DFT results

compound, symmetry, case, theory, result, experiment
AlB3C3, R-3c, -, r2SCAN, ρ_calc 2.57 g/cc; E_hull (compound itself excluded from the hull) 106 meV/atom; cohesive energy 6.46 eV per atom, -
O20PdTi9, I-4, -, r2SCAN, ρ_calc 4.14 g/cc; E_hull (compound itself excluded from the hull) 33 meV/atom; cohesive energy 6.44 eV per atom, -
Pt3W, P-3m1, -, PBEsol, ρ_calc 21.06 g/cc; E_hull (compound itself excluded from the hull) 149 meV/atom; density of states at the Fermi level 0.89 per eV per atom, -
Ca8CoMn15P16, P1, -, r2SCAN, ρ_calc 3.66 g/cc; E_hull (compound itself excluded from the hull) 19 meV/atom; cohesive energy 4.06 eV per atom, -
KGaSiTe4, P4/nbm, -, r2SCAN+rVV10, ρ_calc 4.44 g/cc; E_hull (compound itself excluded from the hull) -5 meV/atom; cohesive energy 3.20 eV per atom, -
lead aluminate, Amm2, -, r2SCAN, ρ_calc 5.71 g/cc; cohesive energy 5.71 eV per atom, PbAl2O4 (P21): density = 5640 kg/m³
SrTe6ThY2, C2/m, -, r2SCAN+rVV10, ρ_calc 5.68 g/cc; E_hull (compound itself excluded from the hull) 46 meV/atom; cohesive energy 4.83 eV per atom, -
O3Tl2Zr, Cmcm, -, r2SCAN, ρ_calc 6.59 g/cc; E_hull (compound itself excluded from the hull) 54 meV/atom; cohesive energy 5.20 eV per atom, -
LiN3Si2, Cmc2_1, -, r2SCAN, ρ_calc 3.00 g/cc; cohesive energy 5.54 eV per atom, -
Au4Mg7Pt23, Cmmm, -, r2SCAN, ρ_calc 17.22 g/cc; E_hull (compound itself excluded from the hull) 9 meV/atom; cohesive energy 5.11 eV per atom; density of states at the Fermi level 0.83 per eV per atom, -
Bi4Cl21Sb3, R3, -, r2SCAN+rVV10, ρ_calc 3.96 g/cc; E_hull (compound itself excluded from the hull) 41 meV/atom; cohesive energy 2.78 eV per atom, -
As2B3P, Cmc2_1, -, r2SCAN, ρ_calc 4.55 g/cc; E_hull (compound itself excluded from the hull) 35 meV/atom; cohesive energy 4.81 eV per atom, -
Co5Fe3Li3Si8Ta5V3, R3m, -, r2SCAN, ρ_calc 8.35 g/cc; E_hull (compound itself excluded from the hull) 105 meV/atom; cohesive energy 5.38 eV per atom, -
ordered Ga0.25Al0.75N, Cm, -, r2SCAN, ρ_calc 4.03 g/cc; E_hull (compound itself excluded from the hull) 5 meV/atom; cohesive energy 5.48 eV per atom, -
BaZnSi, P4/nmm, -, r2SCAN, ρ_calc 4.97 g/cc; cohesive energy 3.14 eV per atom; density of states at the Fermi level 0.116 per eV per atom, -
BaCa6O(PO4)4, R-3m, -, r2SCAN, ρ_calc 3.54 g/cc; E_hull (compound itself excluded from the hull) -22 meV/atom; cohesive energy 5.88 eV per atom, -
B13C4N13, Cc, -, r2SCAN+rVV10, ρ_calc 2.33 g/cc; E_hull (compound itself excluded from the hull) 36 meV/atom; cohesive energy 7.02 eV per atom, -
B2CsInN2, C2, -, r2SCAN+rVV10, ρ_calc 3.65 g/cc; E_hull (compound itself excluded from the hull) 59 meV/atom; cohesive energy 5.24 eV per atom; density of states at the Fermi level 0.32 per eV per atom, -
Bi8Co7Zr8, Pm, -, r2SCAN, ρ_calc 9.95 g/cc; E_hull (compound itself excluded from the hull) 38 meV/atom; cohesive energy 4.60 eV per atom; density of states at the Fermi level 0.28 per eV per atom, -
Hf3Mg5N2, P-3m1, -, r2SCAN, ρ_calc 6.29 g/cc; cohesive energy 4.47 eV per atom; density of states at the Fermi level 0.436 per eV per atom, -
calcium iridate, P2_1/c, no spin, r2SCAN, ρ_calc 8.20 g/cc; cohesive energy 5.40 eV per atom, -
As2Cu3Mn, Pmma, -, r2SCAN, ρ_calc 7.51 g/cc; cohesive energy 3.55 eV per atom; density of states at the Fermi level 0.272 per eV per atom, -
La2Ru2Tm3, P-1, -, PBEsol, ρ_calc 9.19 g/cc; density of states at the Fermi level 0.88 per eV per atom, -
Li2NaNbO12Si4, C2, -, r2SCAN, ρ_calc 3.18 g/cc; E_hull (compound itself excluded from the hull) 18 meV/atom; cohesive energy 6.02 eV per atom, -
K2CaZrTe4, P2/m, -, r2SCAN+rVV10, ρ_calc 4.41 g/cc; E_hull (compound itself excluded from the hull) 6 meV/atom; cohesive energy 3.89 eV per atom, -
Au2C16Ca3, P6/mmm, -, r2SCAN, ρ_calc 4.45 g/cc; E_hull (compound itself excluded from the hull) 47 meV/atom; cohesive energy 6.57 eV per atom; density of states at the Fermi level 0.27 per eV per atom, -
CsZr16Se18, Pmm2, -, r2SCAN, ρ_calc 6.44 g/cc; E_hull (compound itself excluded from the hull) 22 meV/atom; cohesive energy 5.47 eV per atom; density of states at the Fermi level 0.16 per eV per atom, -
Al2C2Sr, Fddd, -, r2SCAN, ρ_calc 3.94 g/cc; E_hull (compound itself excluded from the hull) -17 meV/atom; cohesive energy 5.08 eV per atom, -
La2O6U, Immm, -, r2SCAN, ρ_calc 7.99 g/cc; E_hull (compound itself excluded from the hull) -50 meV/atom; cohesive energy 7.05 eV per atom, -
Ag, C2/m, -, PBEsol, ρ_calc 9.88 g/cc; E_hull (compound itself excluded from the hull) 72 meV/atom; density of states at the Fermi level 0.27 per eV per atom, Ag (Fm-3m): density = 10490 kg/m³ (>99% pure)
AuCs5Se2, I4/mcm, -, r2SCAN+rVV10, ρ_calc 5.24 g/cc; E_hull (compound itself excluded from the hull) 17 meV/atom; cohesive energy 2.68 eV per atom, -
CaHgO2, R-3m, -, r2SCAN, ρ_calc 6.57 g/cc; E_hull (compound itself excluded from the hull) -111 meV/atom; cohesive energy 3.97 eV per atom, -